GeSi3C6 in Cm, under 15 GPa; PET-OMAD-S (machine-learned potential); V/N: 9.1 Å3/atom
BaCa2S3 in Immm; HSEsol; computed minimum direct band gap: 3.221 eV; hole effective mass (harmonic mean over directions): 0.507 m₀; polycrystalline shear modulus in the Voigt-Reuss-Hill approximation: 34.27 GPa; isotropic Young's modulus in the Voigt–Reuss–Hill (VRH) scheme: 85.41 GPa; Poisson's ratio (Voigt–Reuss–Hill average): 0.246; longitudinal wave velocity of the polycrystalline aggregate: 5.494 km/s